Computed values

Task: estimate the HSE06@PBE result for neutral cadmium on the zinc site in Cd₂HgZnS₄ (space group P3m1) (32-atom cell).
Answer: computed largest energy gap near the Fermi level 1.557 eV and computed gap between the highest occupied and lowest unoccupied levels 1.557 eV

Q: What does r2SCAN give for the (11-20) surface of ordered Ta₀.₅Nb₀.₅N (space group P-6m2) (7.4 Å film) (remark: doubtful: it includes the strain energy of another functional's geometry)?
A: The specific surface energy is 3.28 J/m^2.

Task: estimate the r2SCAN+rVV10 result for MgCo₂O₄ (space group Cmcm).
Answer: heat of formation -1.77 eV atom⁻¹

Q: What does PBEsol give for the (10-10) surface of CsC₈ (space group P6/mmm) (12.9 Å film)?
A: The work function is 2.88 eV.

Task: estimate the PBEsol result for antimony-site bismuth in sudburyite (PdSb) (1 in 16).
Answer: a-axis lattice constant 4.095 Å, lattice parameter c 5.581 Å, average bond length at the dopant site (6 nearest neighbors) 2.836 Å and change in average atomic volume 0.600 %

Q: What does LDA give for the (110) surface of ordered SrSe₀.₅S₀.₅ (space group P4/mmm) (9.3 Å film)?
A: The ionisation energy is 4.32 eV.

Task: estimate the PBEsol+D3(BJ) result for a neutral native tellurium interstitial in Bi₂Sb₂Se₃Te₃ (space group Cm) (30-atom cell, from the pure elements) (remark: doubtful: it includes the strain energy of another functional's geometry).
Answer: formation enthalpy 2.05 eV

Q: What does PBE give for the (100) surface of TiO2(B) (space group C2/m) (17.6 Å film)?
A: The mean distance to the closest neighbouring atom is 1.851 Å, the slab thickness between the outermost nuclei is 16.01 Å and the shortest interatomic distance is 1.729 Å.

Task: estimate the r2SCAN result for molybdenum-site chromium (site 2 of 2) in Mo₃Fe₃Al₂C₂ (space group P-4m2) (16.7% Cr).
Answer: average DOS within approximately ±0.4 eV of the Fermi level 0.713 states/eV per atom, spin polarization near the Fermi level -22.98 %, total spin moment per cell 14.09 μ_B and highest spin magnetic moment among all atomic sites 2.351 μ_B

Q: What does rSCAN give for the (100) surface of Cd₂Hg₂ZnS₅ (space group Imm2) (6.1 Å film)?
A: The electron affinity is 4.37 eV.

Q: What does PBEsol give for the (11-20) surface of TiNbN₂ (space group P-6m2) (7.3 Å film)?
A: The average DOS within approximately ±0.2 eV of the Fermi level is 0.539 states/eV per atom.

Task: estimate the r2SCAN result for ordered Mg₂Si₀.₅Ge₀.₅ (space group P4/mmm).
Answer: computed energy gap 0.33 eV

Q: What does PET-OMAD-S (machine-learned potential) give for the (001) surface of Hf₃C₂N (space group Immm) (9.7 Å film)?
A: The specific surface energy is 4.10 J/m^2.

Q: What does PET-OMat-S (machine-learned potential) give for Co₂Pd (space group Immm)?
A: The mean atomic volume is 12.5 Å^3/atom.

In experiments on TiSi (Pnma), the formation enthalpy is -159 kJ/mol.
Q: What does PBE give for FeB-type TiSi (space group Pnma) (remark: doubtful: it includes the strain energy of another functional's geometry)?
A: The heat of formation is -0.77 eV atom⁻¹.

Q: What does PBEsol give for the (11-20) surface of In2CO (space group P3m1) (7.4 Å film)?
A: The electron affinity is 4.91 eV.

Task: estimate the HSE06@PBE result for a 2D form of ordered WSe₀.₂₅S₁.₇₅ (space group R3m) (2 layers) (remark: doubtful).
Answer: electron affinity 3.65 eV

Q: What does HSE06@PBE give for the (010) surface of In₂GaP₃ (space group Imm2) (6.1 Å film)?
A: The ionisation energy is 5.45 eV.

Q: What does PBEsol give for the (0001) surface of α-quartz GeO2 (space group P3221) (9.5 Å film)?
A: The electron affinity is 4.90 eV.

Q: What does PBEsol give for the (110) surface of chalcopyrite BeSnAs2 (space group I-42d) (15.8 Å film)?
A: The electron affinity is 4.60 eV.

Task: estimate the PBEsol result for neutral aluminum on the indium site in AlIn₃SbAs₃ (space group R3m) (32-atom cell, from the pure elements).
Answer: formation enthalpy -0.31 eV

Q: What does HSE06@PBE give for the (100) surface of ZnSiO₃ (space group C2/m) (17.6 Å film)?
A: The ionisation energy is 7.74 eV.

Task: estimate the PBEsol result for the (010) surface of WMoGeSi₃ (space group Amm2) (4.6 Å film) (remark: doubtful: it includes the strain energy of another functional's geometry).
Answer: specific surface energy 2.29 J/m^2

Task: estimate the PBEsol result for the (0001) surface of hexagonal Gd2O3 (space group P-3m1) (11.7 Å film).
Answer: highest spin magnetic moment among all atomic sites 6.777 μ_B